Simulation summary

According to PET-MAD-S 1.6 (machine-learned potential), CuAg (P4/nmm) has a ΔHf of 0.08 eV per atom.

According to GAM, rhombohedral BaBi2S4 (R-3m, #166) (remark: doubtful: it includes the strain energy of another functional's geometry) has a ΔHf of -0.65 eV per atom.

At the HSE06 level, tetragonal CaGaIn5 (P4/mmm, #123) (remark: doubtful: it includes the strain energy of another functional's geometry) shows a ΔHf of -0.16 eV per atom.

At the r2SCAN level, hexagonal YZrPt4Al2 (P-6m2, #187) shows a ΔHf of -1.25 eV per atom.

At the PET-OMAD-S (machine-learned potential) level, WPt (Pmma) shows a ΔHf of -0.26 eV per atom.

At the RPA@r²SCAN level, TaV3 (Fm-3m) shows a ΔHf of 0.03 eV per atom.

According to r²SCAN+rVV10, rhombohedral Sn2Ge2SSe3 (R3m, #160) has a ΔHf of -0.32 eV per atom.

At the LDA level, rhombohedral Hf2Cu3Ga (R-3m, #166) (remark: doubtful: it includes the strain energy of another functional's geometry) shows a ΔHf of -0.21 eV per atom.

At the MACE-MPA-0 (machine-learned potential) level, MnCoIrSn (Pmmm) shows a ΔHf of -0.09 eV per atom.

At the vdW-DF3-opt1 level, tetragonal In3Ga2Al2N7 (I-4m2, #119) shows a ΔHf of -0.62 eV per atom.

At the r2SCAN level, AlGeP (P3m1) shows a ΔHf of -0.44 eV per atom.

According to N12, tetragonal Co5PtNi2 (I4/mmm, #139) has a ΔHf of -0.01 eV per atom.

According to r²SCAN+D3(BJ), monoclinic Ag2HfBr4Cl2 (C2/m, #12) has a ΔHf of -1.33 eV per atom.

According to PBEsol, tetragonal ZrNb3C4 (I4/mmm, #139) has a ΔHf of -0.71 eV per atom.

According to PBEsol+SOC, tetragonal SrPt2ZnCd (I-4m2, #119) (remark: doubtful: it includes the strain energy of another functional's geometry) has a ΔHf of -0.49 eV per atom.

At the SevenNet-l3i5 (machine-learned potential) level, YPdZn4 (R3m) shows a ΔHf of -0.46 eV per atom.